Calculated properties

Pt8CuAg in No. 83
functional: r2SCAN+SOC
DOS within ~0.4 eV of EF: 1.010 states/eV per atom

CuPAs2 in No. 122
functional: HSE
remark: doubtful
calculated bandgap energy: 0.6 eV

Hf6Fe5Ni in Immm, neutral Fe vacancy (site 2 of 3), 24-atom cell, from the pure elements
functional: mBEEF
remark: doubtful: it includes the strain energy of another functional's geometry
defect formation enthalpy ΔHf: 1.2 eV

Sc2GaSn3, slab cut parallel to the (001) plane, slab thickness of about 8 Å, indexed in the ordered cell, Sn atoms nearest the surface replaced with Ge
functional: MVS
work function: 4.1 eV